Calculated properties

- SiO2 on Si(001) (model 2), O atom (bonded to 2 Si at 1.57 to 1.81 Å with an angle of 158°; 2.2 Å from the defect's centre; 2.1 Å into the amorphous SiO2 from the interface) at interstitial H (charge -1; 3.8 Å into the amorphous SiO2 from the interface) in a stack: HSE06 hybrid DFT (remark: one small model of the interface) oxygen partial atomic charge (IAO scheme, ground state) -0.93 e
- nitrided SiO2 on the polar faces of 4H-SiC, O atom (bonded to 3 Si at 1.82 to 1.86 Å; 4.2 Å from the defect's centre; 1.0 Å into the amorphous SiO2 from the interface at the Si face (0001) of 4H-SiC) at an O vacancy (charge +2; 3.0 Å into the amorphous SiO2 from the interface at the Si face (0001) of 4H-SiC) in a stack: HSE06 hybrid DFT (remark: one small model of the interface) oxygen partial atomic charge (IAO scheme, ground state) -0.81 e